First-principles data

compound, system, method, remark, log10 of the desorption rate constant in s⁻¹ (200 °C), log10 of the desorption rate constant in s⁻¹ (300 °C), log10 of the desorption rate constant in s⁻¹ (400 °C)
AlCl2I/γ-TiAl(110) (Al-terminated), -, detailed balance with unit sticking on optB88-vdW//rev-vdW-DF2, "the same calculation in rev-vdW-DF2 missed its lab check on binding energies; some starts fell apart, so it may be short-lived", -4.2, -0.5, 2.1
Al(N(CH3)2)2F adsorbate on the (110) face of RhAl terminated by aluminum and rhodium, -, detailed balance with unit sticking on optB88-vdW//rev-vdW-DF2, the same calculation in rev-vdW-DF2 missed its lab check on binding energies, -10.3, -5.1, -1.5
Hf/N-terminated HfN(100) with adsorbed CH3NH2, -, detailed balance with unit sticking on optB88-vdW//rev-vdW-DF2, the same calculation in rev-vdW-DF2 missed its lab check on binding energies; the program warned about an electronic state, 3.7, 5.8, 7.3
C2H2 surface species on NiSi(010) with Ni and Si in the outermost layer (axis lengths b < a < c), -, detailed balance with unit sticking on optB88-vdW//rev-vdW-DF2, the same calculation in rev-vdW-DF2 missed its lab check on binding energies, -10.7, -5.9, -2.5
CH3F adsorbed on Co(0001), -, detailed balance with unit sticking on r²SCAN+rVV10//rev-vdW-DF2, the same calculation in rev-vdW-DF2 missed its lab check on binding energies, 11.3, 11.7, 12.0
CH2CO adsorbed on Mo(321), -, detailed balance with unit sticking on r²SCAN+rVV10//rev-vdW-DF2, the same calculation in rev-vdW-DF2 missed its lab check on binding energies, -16.9, -10.8, -6.6
CH2CCH2 adsorbed on the Mo/N-terminated (001) surface of β-Mo2N, -, detailed balance with unit sticking on RPBE//rev-vdW-DF2, the same calculation in rev-vdW-DF2 missed its lab check on binding energies, -0.8, 2.5, 4.8
Rh(Me-amd)(CO)2 adsorbed on Rh(111), "Me-amd: N,N'-dimethylacetamidinate", detailed balance with unit sticking on optB88-vdW//rev-vdW-DF2, the same calculation in rev-vdW-DF2 missed its lab check on binding energies, -16.7, -10.3, -5.8
MoOCl2 adsorbed on Si-terminated tetragonal MoSi2(112), -, detailed balance with unit sticking on rev-vdW-DF2, "this method missed its lab check on binding energies; some starts fell apart, so it may be short-lived", -23.7, -16.3, -11.1
SiCl2(CH3)2* on Ir(111), -, detailed balance with unit sticking on r²SCAN+rVV10//rev-vdW-DF2, the same calculation in rev-vdW-DF2 missed its lab check on binding energies, 8.6, 9.9, 10.7
ring fragment cyclo[CH2CH2CH2CH2CHCH] adsorbed on the Al-terminated Al3Ti(110) facet, -, detailed balance with unit sticking on rev-vdW-DF2, this method missed its lab check on binding energies, 10.4, 11.3, 12.0
CH3NCH2 adsorbed on the N-terminated (10-11) surface of ε-TaN, -, detailed balance with unit sticking on optB88-vdW//rev-vdW-DF2, the same calculation in rev-vdW-DF2 missed its lab check on binding energies, -16.1, -10.2, -6.1
WOF2 adspecies on the Si termination of tetragonal WSi2(112), -, detailed balance with unit sticking on rev-vdW-DF2, "this method missed its lab check on binding energies; some starts fell apart, so it may be short-lived", -18.0, -11.7, -7.3
Co(tmeda)Cl2 adsorbed on Si-terminated CoSi2(111), tmeda: tetramethylethylenediamine, detailed balance with unit sticking on rev-vdW-DF2, "this method missed its lab check on binding energies; some starts fell apart, so it may be short-lived", -2.5, 1.0, 3.4
Rh(C2H4)2Cp adsorbed on Si-terminated MnP-type RhSi(011) (axes b < a < c), -, detailed balance with unit sticking on r²SCAN+rVV10//rev-vdW-DF2, the same calculation in rev-vdW-DF2 missed its lab check on binding energies, 6.9, 8.8, 10.1
HCHO adsorbed on Si-terminated C49-TiSi2(021) (axes a < c < b), -, detailed balance with unit sticking on r²SCAN+rVV10//rev-vdW-DF2, the same calculation in rev-vdW-DF2 missed its lab check on binding energies; the surface itself rearranges, -4.0, -0.2, 2.3
Cl_ad on Ru(0001), -, detailed balance with unit sticking on r²SCAN+rVV10//rev-vdW-DF2, the same calculation in rev-vdW-DF2 missed its lab check on binding energies, -29.8, -22.0, -16.6
AlH2(Me-amd) on NiAl(110) terminated by both Al and Ni, "Me-amd: N,N'-dimethylacetamidinate", detailed balance with unit sticking on optB88-vdW//rev-vdW-DF2, the same calculation in rev-vdW-DF2 missed its lab check on binding energies, -3.5, 0.1, 2.6
C2H6* on Pt(111), -, detailed balance with unit sticking on r²SCAN+rVV10//rev-vdW-DF2, the same calculation in rev-vdW-DF2 missed its lab check on binding energies, 10.2, 10.8, 11.2
Si(CH3)3(OC(CH3)(CHC(CH3)(O))) adsorbed on Cu(111), -, detailed balance with unit sticking on rev-vdW-DF2, this method missed its lab check on binding energies, 8.3, 10.1, 11.3
SiHCl3* on W(110), -, detailed balance with unit sticking on r²SCAN+rVV10//rev-vdW-DF2, "the same calculation in rev-vdW-DF2 missed its lab check on binding energies; some starts fell apart, so it may be short-lived", 9.0, 10.2, 11.0
AlI adsorbed on Al-terminated θ-CuAl2(001), -, detailed balance with unit sticking on r²SCAN+rVV10//rev-vdW-DF2, the same calculation in rev-vdW-DF2 missed its lab check on binding energies, -6.9, -2.9, -0.2
surface-bound CH3NH2 on aluminum-terminated Al3Ta(110), -, detailed balance with unit sticking on rev-vdW-DF2, this method missed its lab check on binding energies, 5.8, 7.6, 8.8
"CH3CH(CH3)NC(CH3)NC(CH3)CH3 on δ-Ni2Si(100), Ni-terminated, in the b < a < c axis setting", -, detailed balance with unit sticking on rev-vdW-DF2, this method missed its lab check on binding energies, -5.5, -1.1, 2.0
CH3F adsorbed on Si-terminated NiSi2(111), -, detailed balance with unit sticking on optB88-vdW//rev-vdW-DF2, the same calculation in rev-vdW-DF2 missed its lab check on binding energies, 12.0, 12.2, 12.3
CH3CH2I adsorbed on Ni(111), -, detailed balance with unit sticking on r²SCAN+rVV10//rev-vdW-DF2, the same calculation in rev-vdW-DF2 missed its lab check on binding energies, 4.0, 6.1, 7.5
surface-bound SiH2Cl2 on silicon-terminated NbSi2(10-12), -, detailed balance with unit sticking on optB88-vdW//rev-vdW-DF2, "the same calculation in rev-vdW-DF2 missed its lab check on binding energies; some starts fell apart, so it may be short-lived", 8.7, 10.1, 11.0
CH4 adsorbed on Co/Si-terminated CoSi(100), -, detailed balance with unit sticking on optB88-vdW//rev-vdW-DF2, the same calculation in rev-vdW-DF2 missed its lab check on binding energies, 11.3, 11.6, 11.8
Ta(N(CH3)2)5 adsorbed on Si-terminated TaSi2(10-12), -, detailed balance with unit sticking on rev-vdW-DF2, this method missed its lab check on binding energies, 8.6, 10.3, 11.4
CO2 adsorbed on Sc/Si-terminated ScSi(010) (axes c < a < b), -, detailed balance with unit sticking on RPBE//rev-vdW-DF2, the same calculation in rev-vdW-DF2 missed its lab check on binding energies; the program warned about an electronic state, 1.8, 4.4, 6.1
H2O adsorbed at the (011) face of IrSi with Si termination (axis convention b < a < c), -, detailed balance with unit sticking on RPBE//rev-vdW-DF2, the same calculation in rev-vdW-DF2 missed its lab check on binding energies, 12.7, 13.1, 13.4
Si/Ti-terminated Ti5Si3(0001) with adsorbed SiCl3OCH(CH3)2, -, detailed balance with unit sticking on RPBE//rev-vdW-DF2, "the same calculation in rev-vdW-DF2 missed its lab check on binding energies; its magnetic state may differ from rev-vdW-DF2's; the program warned about an electronic state; some starts fell apart, so it may be short-lived", 10.1, 11.4, 12.3